First-principles data

formula, space group, case, method, average volume per atom [Å^3/atom]
Sr2RuGa, R3m, at 1.5 GPa, HSEsol, 30.3